Within PBE, tantalum dioxyfluoride in P4/mmm, no. 123 (uniaxial [001] strain of -3.6%) is found to have a calculated smallest direct gap of 2.433 eV. In experiments on unstrained TaO2F (Pm-3m), the optical gap is 4.1 eV (powder, diffuse reflectance).
B2NP in P-4m2, no. 115 was studied in MACE-MPA-0 (machine-learned potential) (remark: doubtful: it relaxed to a cell whose proportions differ from the given one's by over 8%), where its bulk modulus equals 167 GPa.
Within LDA, SiCO4 in P21 (+0.8% biaxial strain in the (010) plane) is found to have an energy relative to the unstrained cell of 0.750 meV/atom and a mean in-plane stress, positive in tension of 1.552 GPa.
indium(III) phosphide in R-3m, no. 166 was studied in LDA (remark: doubtful: the gap is so narrow that the bands may be inverted), where its hole mass (harmonic mean over directions) equals 0.064 m_e. Measurements on InP (F-43m) find a hole mass of 0.56 m_e (300 K).
Within PBEsol, 2H-silicon carbide in P63mc, no. 186 ((10-10) plane strained biaxially by +2.4%, remaining dimensions unchanged) is found to have a hole mass (harmonic mean over directions) of 0.644 m_e, an energy relative to the unstrained cell of 20.44 meV/atom and a mean in-plane stress, positive in tension of 12.62 GPa. Experimentally, unstrained SiC (4H, P63mc) has a hole mass of 1 m_e (300 K).
hcp copper was studied in RPBE (remark: without LO-TO splitting), where its highest zone-center phonon frequency equals 228 cm⁻¹.
CrVS4 in P-6m2, no. 187 was studied in r²SCAN, where its density of states within about 0.2 eV of the Fermi level equals 0.142 states/eV per atom, its spin polarisation near the Fermi level equals -41.28 % and its largest spin moment on one atom equals 0.943 μB.
Within PBE, Sn2Pb3Si3 in R3m, no. 160 (+2% (0001) biaxial strain) is found to have a volume of 33.4 Å³ per atom.